DFT results

| Compound | Symmetry | System | Functional | Remark | Spin-up residual resistivity (spin parallel to the initial moments) [micro-ohm cm] | Spin-resolved residual resistivity for spin opposite to the starting magnetization [micro-ohm cm] |
|---|---|---|---|---|---|---|
| trinickel aluminide (Ni3Al) | Pm-3m | randomly located nickel vacancy defects (V_Ni), 2.9 per 100 lattice sites, i.e. 4% of the Ni sublattice, ferromagnetic initialization, static lattice, directionally averaged | r2SCAN + Kubo-Greenwood on PBEsol geometries | the extrapolation to zero broadening is over 20% unsure; spin-orbit coupling, which is left out, would probably raise it; any ferromagnetism of this host is weak, and may not be real; this functional tends to overestimate metals' moments | 32 | 75 |
| cobalt aluminide (CoAl) | Pm-3m | atomic site-swapping disorder, Bragg–Williams S = 0.75 (1 perfect order, 0 complete disorder), ferromagnetic initial moments, no thermal vibrations, orientationally averaged | r2SCAN + Kubo-Greenwood on PBEsol geometries | not checked against measurements; functionals differ widely on it; from only two cells; this functional tends to overestimate metals' moments | 110 | 850 |
| Co2Si | Pnma | randomly placed Si vacancies, 12.0 per 100 lattice sites, or 36% of the Si sites, begun with parallel moments, atoms at rest, averaged over directions | PBEsol + Kubo-Greenwood | may be somewhat high, as the method gives the perfect crystal a resistivity too; unreliable and perhaps mostly an artifact, as the method gives even the perfect crystal a sizable resistivity; the host has few or slow carriers, so it may be off severalfold; any ferromagnetism of this host is weak, and may not be real; the lattice partly rebuilt itself on relaxing; a cell changed shape, which a film might not allow; not fully relaxed | 200 | 310 |
| TiSi | Pnma | randomly placed Ti atoms on Si sites, 6.2 per 100 lattice sites, or 12% of the Si sites, begun with parallel moments, atoms at rest, averaged over directions | LDA + Kubo-Greenwood on PBEsol geometries | may be somewhat high, as the method gives the perfect crystal a resistivity too; the host has few or slow carriers, so it may be off severalfold; relaxed without spin | 340 | 340 |
| titanium trialuminide (Al3Ti) | I4/mmm | atomic site-swapping disorder, D022 ordering, S = 0.00 on a scale where 1 is full order and 0 complete disorder, spin-polarized from parallel moments, frozen ions, averaged over all directions | r2SCAN + Kubo-Greenwood on PBEsol geometries | not checked against measurements; a cell changed shape, which a film might not allow; this functional tends to overestimate metals' moments; relaxed without spin | 240 | 230 |
| Ti5Si3 | P63/mcm | randomly placed Si vacancies, 6.2 per 100 lattice sites, or 17% of the Si sites, begun with parallel moments, atoms at rest, averaged over directions | r2SCAN + Kubo-Greenwood on PBEsol geometries | the host has few or slow carriers, so it may be off severalfold; some moments ended antiparallel, which may not be the lowest order; this functional tends to overestimate metals' moments; relaxed without spin | 340 | 370 |